Relaxed structures from a DFT study of C on O's site next to C on O's site in HfO2 (Pca21); at a 4-fold site of O

They can include metastable forms, forms that only their symmetry keeps from distorting, and reference structures, such as a clean host or a free molecule. Many lattices were held, and may come from another functional. Learned potentials proposed many of the starting structures, and made any amorphous part.

A supercell with the defect (2 C, 32 Hf and 62 O atoms, charge -1, net moment 1 μB), relaxed in r2SCAN:
96
Lattice="10.4922 0 0 0 5.0301 10.1176 5.2461 -10.0602 0" pbc="T T T"
Hf 2.779 -1.189 0.046
Hf 8.06 -1.174 0.049
Hf 5.427 -8.871 0.06
O 6.653 -5.212 1.246
O 11.875 -5.234 1.197
O 4.01 -4.81 1.219
O 9.271 -4.828 1.254
O 6.664 -0.177 1.266
O 4.038 0.181 1.25
O 9.288 0.214 1.303
O 1.414 -0.191 1.412
O 5.947 -7.871 1.822
O 11.181 -7.909 1.83
O 8.555 -7.207 1.832
O 13.802 -7.165 1.791
O 5.978 -2.857 1.779
O 11.181 -2.861 1.849
O 3.331 -2.161 1.865
O 8.583 -2.133 1.875
Hf 5.07 -6.159 2.483
Hf 10.302 -6.212 2.507
Hf 7.719 -3.853 2.521
Hf 12.921 -3.865 2.5
Hf 5.11 -1.155 2.49
Hf 7.706 1.195 2.523
Hf 10.36 -1.13 2.663
Hf 2.416 1.191 2.674
O 11.717 -5.271 3.754
O 6.481 -5.215 3.772
O 3.859 -4.786 3.754
O 9.111 -4.845 3.784
O 6.475 -0.201 3.787
O 3.912 0.191 3.78
O 9.014 0.192 3.819
O 9.784 -7.206 4.339
O 14.996 -7.075 4.257
O 4.702 -2.216 4.285
O 7.106 -7.8 4.351
O 12.477 -3.006 4.401
O 7.21 -2.918 4.365
O 9.77 -2.201 4.401
C 11.683 -0.268 4.355
O 7.18 2.165 4.363
Hf 13.274 -6.152 5.021
Hf 2.977 -1.308 5.038
Hf 5.432 1.164 5.047
Hf 8.052 -6.193 5.059
Hf 5.443 -3.909 5.051
Hf 10.678 -3.883 5.06
Hf 7.999 -1.192 5.054
Hf 10.43 1.325 5.19
C 11.801 -0.219 5.83
O 11.872 -5.267 6.326
O 9.264 -4.843 6.333
O 14.497 -4.838 6.318
O 6.626 -0.217 6.325
O 4.084 0.15 6.307
O 6.641 -5.256 6.352
O 9.138 0.197 6.352
O 8.611 2.832 6.808
O 5.947 -2.897 6.881
O 11.168 -2.925 6.913
O 8.545 -2.178 6.893
O 5.942 2.151 6.899
O 3.328 2.826 6.857
O 3.351 -2.199 6.952
O 0.674 2.19 6.984
Hf 2.416 1.079 7.42
Hf 10.302 -1.17 7.495
Hf 10.296 -6.215 7.602
Hf 15.549 -6.165 7.631
Hf 7.693 -3.867 7.607
Hf 12.915 -3.879 7.603
Hf 5.098 -1.185 7.604
Hf 7.677 1.173 7.591
O 11.733 -0.215 8.718
O 3.845 0.195 8.799
O 9.113 0.202 8.847
O 6.458 -5.231 8.926
O 11.699 -5.236 8.861
O 9.068 -4.855 8.857
O 14.324 -4.834 8.876
O 6.487 -0.194 8.852
O 7.173 -2.864 9.411
O 12.424 -2.88 9.424
O 4.574 -2.151 9.447
O 9.804 -2.159 9.413
O 1.936 2.135 9.442
O 7.182 2.178 9.408
O 4.54 2.88 9.438
O 9.782 2.874 9.428
Hf 10.647 -3.859 10.115
Hf 8.065 -1.174 10.115
Hf 13.289 -1.159 10.065
Hf 5.422 1.178 10.096
Hf 10.69 1.174 10.076

A supercell with the defect (2 C, 32 Hf and 62 O atoms, charge -1, net moment 1 μB), relaxed in HSE06:
96
Lattice="10.4922 0 0 0 5.0301 10.1176 5.2461 -10.0602 0" pbc="T T T"
Hf 10.648 -8.886 0.004
Hf 8.065 -6.207 0.006
Hf 5.426 -8.865 0.069
Hf 2.78 -1.194 0.052
Hf 8.061 -1.181 0.056
O 11.89 -5.222 1.201
O 4.025 -4.822 1.224
O 4.056 0.164 1.246
O 6.666 -5.204 1.252
O 9.285 -4.841 1.26
O 6.678 -0.169 1.27
O 9.301 0.203 1.306
O 1.426 -0.181 1.423
O 5.955 -7.861 1.813
O 11.19 -7.899 1.819
O 8.565 -7.219 1.822
O 13.813 -7.177 1.779
O 11.191 -2.852 1.84
O 5.989 -2.847 1.767
O 3.34 -2.173 1.851
O 8.593 -2.145 1.862
Hf 5.071 -6.163 2.494
Hf 10.304 -6.217 2.518
Hf 7.721 -3.851 2.53
Hf 12.923 -3.861 2.508
Hf 5.112 -1.159 2.495
Hf 7.708 1.197 2.529
Hf 10.362 -1.134 2.669
Hf 2.417 1.199 2.684
O 11.707 -5.262 3.761
O 6.468 -5.202 3.779
O 9.099 -4.856 3.789
O 3.847 -4.8 3.759
O 6.466 -0.194 3.791
O 3.905 0.184 3.778
O 9.005 0.18 3.819
O 14.983 -7.091 4.248
O 7.101 -7.786 4.338
O 9.775 -7.217 4.328
O 4.687 -2.226 4.274
O 12.417 -7.888 4.351
O 12.468 -2.995 4.387
O 7.2 -2.904 4.352
O 9.763 -2.21 4.389
C 11.679 -0.261 4.362
Hf 13.274 -6.158 5.029
Hf 2.97 -1.303 5.04
Hf 8.052 -6.196 5.07
Hf 5.442 -3.901 5.059
Hf 10.679 -3.877 5.068
Hf 7.998 -1.194 5.059
Hf 5.431 1.165 5.053
Hf 10.43 1.323 5.2
C 11.808 -0.206 5.834
O 11.886 -5.254 6.329
O 9.277 -4.853 6.336
O 14.51 -4.85 6.321
O 6.633 -0.209 6.328
O 4.091 0.144 6.309
O 6.653 -5.242 6.357
O 9.144 0.191 6.358
O 3.335 2.816 6.846
O 8.619 2.821 6.797
O 5.956 -2.884 6.872
O 11.175 -2.913 6.903
O 3.359 -2.21 6.937
O 8.553 -2.187 6.881
O 5.95 2.161 6.886
O 0.682 2.203 6.972
Hf 2.412 1.081 7.424
Hf 10.299 -1.173 7.505
Hf 10.296 -6.219 7.609
Hf 15.55 -6.167 7.639
Hf 7.693 -3.861 7.616
Hf 12.915 -3.873 7.61
Hf 5.095 -1.187 7.609
Hf 7.676 1.175 7.596
O 11.719 -0.203 8.72
O 3.831 0.18 8.801
O 6.444 -5.219 8.933
O 11.683 -5.223 8.863
O 9.053 -4.867 8.858
O 14.308 -4.848 8.878
O 6.474 -0.183 8.856
O 9.1 0.192 8.854
O 7.166 -2.853 9.402
O 12.417 -2.869 9.412
O 4.566 -2.164 9.434
O 9.795 -2.17 9.401
O 1.926 2.146 9.433
O 7.172 2.188 9.396
O 4.532 2.868 9.426
O 9.774 2.863 9.417
Hf 13.292 -1.164 10.073
Hf 5.423 1.182 10.105
Hf 10.693 1.178 10.085

A supercell with the defect (2 C, 32 Hf and 62 O atoms, charge -1, net moment 1 μB), relaxed in PBEsol:
96
Lattice="10.4922 0 0 0 5.0301 10.1176 5.2461 -10.0602 0" pbc="T T T"
Hf 2.78 -1.19 0.045
Hf 5.428 -8.871 0.058
Hf 8.062 -1.174 0.05
O 6.651 -5.212 1.248
O 11.872 -5.236 1.201
O 4.006 -4.805 1.221
O 9.27 -4.827 1.258
O 6.662 -0.177 1.271
O 4.035 0.185 1.256
O 9.287 0.217 1.31
O 1.413 -0.192 1.415
O 5.948 -7.871 1.82
O 11.182 -7.91 1.828
O 8.552 -7.206 1.832
O 13.802 -7.162 1.787
O 5.98 -2.858 1.775
O 11.182 -2.86 1.845
O 3.332 -2.159 1.865
O 8.585 -2.13 1.877
Hf 5.068 -6.155 2.475
Hf 10.299 -6.212 2.504
Hf 7.719 -3.854 2.519
Hf 12.917 -3.865 2.495
Hf 5.11 -1.153 2.486
Hf 7.706 1.196 2.521
Hf 10.364 -1.124 2.666
Hf 2.41 1.186 2.676
O 11.718 -5.271 3.757
O 6.484 -5.221 3.775
O 3.861 -4.783 3.756
O 9.114 -4.843 3.789
O 6.476 -0.202 3.791
O 3.911 0.189 3.785
O 9.014 0.195 3.826
O 14.997 -7.072 4.25
O 9.782 -7.207 4.335
O 4.707 -2.217 4.28
O 7.103 -7.809 4.358
O 12.477 -3.007 4.399
O 7.212 -2.922 4.363
O 9.774 -2.196 4.406
C 11.68 -0.274 4.362
O 7.181 2.166 4.361
Hf 13.275 -6.148 5.018
Hf 5.446 -3.913 5.049
Hf 2.986 -1.312 5.034
Hf 5.434 1.163 5.045
Hf 8.054 -6.196 5.058
Hf 10.679 -3.884 5.058
Hf 8.001 -1.194 5.053
Hf 10.424 1.331 5.19
C 11.804 -0.216 5.827
O 11.87 -5.269 6.331
O 9.262 -4.842 6.339
O 14.495 -4.836 6.322
O 6.628 -0.217 6.33
O 4.085 0.152 6.309
O 6.639 -5.26 6.356
O 9.142 0.193 6.357
O 8.615 2.83 6.798
O 5.947 -2.899 6.877
O 11.171 -2.922 6.908
O 8.545 -2.177 6.894
O 5.943 2.149 6.897
O 3.329 2.824 6.856
O 3.349 -2.196 6.95
O 0.672 2.188 6.984
Hf 2.409 1.072 7.412
Hf 10.3 -1.171 7.497
Hf 10.293 -6.216 7.601
Hf 15.547 -6.163 7.63
Hf 7.691 -3.869 7.606
Hf 12.912 -3.88 7.602
Hf 5.098 -1.185 7.602
Hf 7.676 1.173 7.589
O 11.733 -0.217 8.723
O 3.844 0.197 8.8
O 6.458 -5.233 8.93
O 11.7 -5.238 8.866
O 9.068 -4.854 8.863
O 14.325 -4.832 8.882
O 6.488 -0.196 8.856
O 9.114 0.203 8.852
O 7.172 -2.865 9.408
O 12.423 -2.88 9.421
O 9.804 -2.157 9.41
O 4.573 -2.149 9.444
O 1.936 2.133 9.438
O 7.181 2.177 9.405
O 4.539 2.883 9.437
O 9.78 2.875 9.425
Hf 10.647 -3.861 10.114
Hf 8.065 -1.175 10.114
Hf 13.29 -1.157 10.061
Hf 5.423 1.178 10.092
Hf 10.692 1.175 10.074

A supercell with the defect (2 C, 32 Hf and 62 O atoms, charge -1, net moment 1 μB), relaxed in RPBE:
96
Lattice="10.4922 0 0 0 5.0301 10.1176 5.2461 -10.0602 0" pbc="T T T"
Hf 2.779 -1.188 0.038
Hf 8.062 -1.167 0.04
Hf 5.429 -8.875 0.05
O 11.853 -5.253 1.185
O 6.635 -5.228 1.235
O 3.988 -4.791 1.208
O 9.253 -4.81 1.242
O 6.646 -0.19 1.258
O 4.012 0.205 1.254
O 9.273 0.228 1.297
O 1.4 -0.207 1.403
O 5.927 -7.895 1.85
O 13.783 -7.142 1.81
O 5.959 -2.877 1.797
O 11.163 -7.928 1.852
O 8.533 -7.191 1.852
O 11.163 -2.878 1.863
O 3.312 -2.141 1.891
O 8.567 -2.111 1.897
Hf 5.067 -6.154 2.467
Hf 10.297 -6.209 2.491
Hf 7.717 -3.854 2.508
Hf 12.914 -3.869 2.484
Hf 5.106 -1.152 2.481
Hf 7.705 1.194 2.511
Hf 10.364 -1.126 2.659
Hf 2.411 1.175 2.67
O 11.73 -5.284 3.741
O 3.875 -4.764 3.741
O 6.501 -5.236 3.762
O 9.128 -4.83 3.775
O 6.492 -0.211 3.778
O 3.923 0.2 3.779
O 9.033 0.211 3.811
O 15.02 -7.042 4.28
O 4.731 -2.197 4.306
C 11.69 -0.283 4.343
O 7.12 -7.831 4.384
O 9.8 -7.188 4.356
O 12.489 -3.024 4.418
O 7.23 -2.943 4.387
O 9.783 -2.184 4.423
O 7.202 2.151 4.384
Hf 8.054 -6.191 5.048
Hf 13.274 -6.143 5.012
Hf 5.447 -3.918 5.04
Hf 10.677 -3.887 5.049
Hf 2.982 -1.315 5.032
Hf 8 -1.191 5.043
Hf 5.437 1.164 5.038
Hf 10.438 1.322 5.162
C 11.789 -0.243 5.82
O 6.625 -5.276 6.345
O 11.852 -5.283 6.318
O 9.245 -4.827 6.327
O 14.48 -4.816 6.312
O 6.615 -0.23 6.318
O 4.072 0.164 6.297
O 9.13 0.213 6.336
O 8.589 2.862 6.835
O 5.928 -2.917 6.901
O 11.154 -2.94 6.928
O 8.529 -2.156 6.915
O 5.924 2.133 6.919
O 3.312 2.842 6.879
O 3.328 -2.172 6.98
O 11.144 2.162 7.001
Hf 2.413 1.071 7.399
Hf 10.311 -1.16 7.47
Hf 10.292 -6.212 7.594
Hf 15.548 -6.164 7.619
Hf 7.691 -3.869 7.598
Hf 12.913 -3.882 7.595
Hf 5.1 -1.182 7.595
Hf 7.678 1.176 7.584
O 11.752 -0.235 8.703
O 6.506 -0.21 8.844
O 3.861 0.216 8.789
O 9.133 0.217 8.832
O 11.72 -5.255 8.856
O 6.475 -5.248 8.919
O 9.084 -4.838 8.855
O 14.345 -4.813 8.872
O 7.188 -2.884 9.43
O 12.44 -2.901 9.447
O 9.825 -2.137 9.433
O 7.199 2.158 9.429
O 9.798 2.894 9.446
O 4.592 -2.128 9.47
O 1.954 2.115 9.457
O 4.556 2.902 9.46
Hf 13.289 -1.155 10.049
Hf 10.644 -3.861 10.107
Hf 8.069 -1.173 10.101
Hf 5.422 1.173 10.083
Hf 10.69 1.171 10.059
